Crystal; System; Theory; Remark; Arrhenius activation energy of molecular desorption (250 °C) [eV]; Log10 of the rate constant of molecular desorption in s⁻¹ (150 °C); Log10 of the rate constant of molecular desorption in s⁻¹ (250 °C); Log10 of the rate constant of molecular desorption in s⁻¹ (350 °C); Log10 of the rate constant of molecular desorption in s⁻¹ (450 °C)
amorphous SiO2 surface bearing 4.1 OH groups per nm²; W(CO)6 adsorbed, surface cell area 1.45 nm²; transition-state theory on HSE06-D3(BJ)//r2SCAN+rVV10; "not checked against measurements; one patch of a glass that a learned potential made; the slab has a lower form"; 0.80; 8.1; 9.9; 11.2; 12.0